Computed values

[r2SCAN] hexagonal YPdSi [P6_3/mmc, No. 194] (remark: doubtful: it relaxed to a cell whose proportions differ from the given one's by over 8%): bulk modulus B0 = 108 GPa
[HSE06] hexagonal In2PbC [P6_3/mmc, No. 194]: bulk modulus B0 = 66 GPa
[r2SCAN] tetragonal FeCoIn [I4mm, No. 107]: bulk modulus B0 = 125 GPa
[HSE12] tetragonal TiPt2Al [P4/mmm, No. 123]: bulk modulus B0 = 216 GPa
[rVV10] monoclinic C26H16Te2 [P2_1/c, No. 14]: bulk modulus B0 = 15 GPa
[PET-OMat-S (machine-learned potential)] rhombohedral TiRhCoSn [R3m, No. 160]: bulk modulus B0 = 169 GPa
[PET-MAD-S 1.6 (machine-learned potential)] rhombohedral RbK2Cu3P2 [R-3m, No. 166]: bulk modulus B0 = 28 GPa
[PET-OMat-S (machine-learned potential)] tetragonal Rb2NiBr5 [I4mm, No. 107]: bulk modulus B0 = 11 GPa
[LDA] cubic PuCd3 [Pm-3m, No. 221] (remark: not the ground state): bulk modulus B0 = 64 GPa
[PBEsol] orthorhombic La2NiSn [Pnma, No. 62]: bulk modulus B0 = 57 GPa
[MACE-MPA-0 (machine-learned potential)] orthorhombic CaYCo2Ga [Imm2, No. 44]: bulk modulus B0 = 76 GPa
[PBEsol] tetragonal Pd2AuAl [P4/mmm, No. 123]: bulk modulus B0 = 179 GPa
[rVV10] trigonal Ta2Sn2S7Se [P3m1, No. 156]: bulk modulus B0 = 41 GPa
[EAM (force field)] orthorhombic Fe2PdNi5 [Pmmm, No. 47]: bulk modulus B0 = 151 GPa
[EAM (force field)] rhombohedral Ag2CuAl4 [R3m, No. 160] (remark: doubtful: it relaxed to a cell whose proportions differ from the given one's by over 8%): bulk modulus B0 = 106 GPa
[MACE-MPA-0 (machine-learned potential)] Hf4C3S [Cmmm]: bulk modulus B0 = 223 GPa